Simulation summary

HfPd4Au4 (I4/mmm), (110) surface, 12.2 Å film
functional: GGA-PBEsol
calculated bandgap energy: 0.00 eV

trigonal CuYSe₂ (P3m1, No. 156), (112̄0) slab, 8.1 Å thick film
functional: GGA-PBEsol
calculated bandgap energy: 1.40 eV

rhombohedral Pd₂LaMg (R3̄m, No. 166), (101̄0) slab, 7.8 Å thick film
functional: HISS
calculated bandgap energy: 0.00 eV

Fe2CoPtB2 (Fmm2), (110) surface, 3.7 Å film
functional: PBEsol+DMFT
calculated bandgap energy: 0.00 eV

Ta3Mo (P21/m), (010) surface, 9.2 Å film
functional: r²SCAN+D3(BJ)+SOC
calculated bandgap energy: 0.00 eV

tetragonal Al₂ScSi (I4̄m2, No. 119), (1 0 0) slab, 9.7 Å thick film
functional: r²SCAN
calculated bandgap energy: 0.00 eV

tetragonal Ni₂RhSc₃ (P4/mmm, No. 123), (1 1 0) slab, 4.4 Å thick film
functional: HSE
calculated bandgap energy: 0.00 eV

Fe2CoNi3 (P-3m1), (11-20) surface, 6.2 Å film
functional: HSE
calculated bandgap energy: 0.00 eV

orthorhombic Ga₂Zn₆Mg (Immm, No. 71)
functional: GGA-PBEsol
calculated bandgap energy: 0.00 eV

rhombohedral Rh₄FeSi₂ (R3̄m, No. 166), (101̄1) slab, 6.9 Å thick film
functional: GGA-PBEsol
calculated bandgap energy: 0.00 eV

orthorhombic In₅P₂AsSb₂ (Imm2, No. 44), (1 0 0) slab, 6.5 Å thick film
functional: HSE
calculated bandgap energy: 0.99 eV

BaCuAs (I41md), (110) surface, 9.4 Å film
functional: HISS
calculated bandgap energy: 1.26 eV